interstitial B near the a-Al2O3/a-InGaZn4O7 interface, on the a-InGaZn4O7 side, 1.2 Å from interface 1, bonds to O: 3 at charge +3, 3 at charge +1 by HISS (remark: one site in one model; a metastable level in HSE06; includes a wider rearrangement of the stack; not converged with the cell's size; its depth differs with its charge; the same calculation in HSE06 missed its lab check) → Fermi level above the amorphous InGaZn4O7 VBM at which charge states +2 and +1 have equal formation energy 2.25 eV
regular O atom (as a self-trapping site) near the interface of amorphous HfO2 on amorphous InGaZn4O7, within a-HfO2, 3.6 Å beyond interface 2, first shell of 3 Hf by HSE06 (remark: one site in one model; the glass itself may hold the carrier; not converged with the cell's size; this method missed its lab check) → Fermi level above the amorphous InGaZn4O7 VBM at which charge states +2 and +1 have equal formation energy 0.95 eV, depth of the (+2/+1) defect level below the conduction band edge of amorphous InGaZn4O7 1.52 eV, Fermi level above the amorphous HfO2 VBM at which charge states +2 and +1 have equal formation energy 0.87 eV, depth of the (+2/+1) defect level below the conduction band edge of amorphous HfO2 4.69 eV